* monoclinic ordered PbGeSe$_{0.5}$STe$_{1.5}$ in Cm, #8: GGA-PBEsol (remark: doubtful: it includes the strain energy of another functional's geometry) alloy formation enthalpy from the Cm parent compounds Pb$_{2}$Ge$_{2}$Se$_{3}$Te$_{3}$ and Pb$_{2}$Ge$_{2}$S$_{3}$Te$_{3}$ 1.921 meV/atom